First-principles data

At the r2SCAN level, layered perovskite SRO214 shows a formation energy from the elements of -2.4 eV/atom.
According to optB88-vdW, Mg$_{3}$N$_{4}$SiSr in I4$_{1}$/a, No. 88 has a formation energy from the elements of -1.2 eV/atom.